[EV93] YScCS(11-20) slab [R3m, rhombohedral], 3.6 Å slab: ionisation energy = 3.1 eV